Calculations on the Si vacancy on the Si-terminated (112) surface of C11b WSi2 (topmost atoms moved to the most favorable positions found, as-cut periodicity retained) with PBEsol + transition-state theory with r²SCAN vibrations (remark: the same calculation in r2SCAN missed its lab check on pure metals' adatoms; may depend on the cell's size; this form of the face wouldn't be stable in equilibrium; may not be converged with the cell's size) yield a log₁₀ δD (surface mass transport, cm³/s, 100 °C, along [11-1], stoichiometric) of -35.3, a log₁₀ δD (surface mass transport, cm³/s, 300 °C, along [11-1], stoichiometric) of -26.3 and a log₁₀ δD (surface mass transport, cm³/s, 400 °C, along [11-1], stoichiometric) of -23.8.